Computed values

compound & space group & method & result \\
\hline
Zr$_4$Ti$_2$NbMoSi$_8$ & Cm & PBE & average distance between Mo and its 7 nearest neighbours 2.698 Å; average distance between Nb and its 7 nearest neighbours 2.720 Å \\
V2MoWO8 & P1 & PBE & average distance between Mo and its 7 nearest neighbours 2.076 Å \\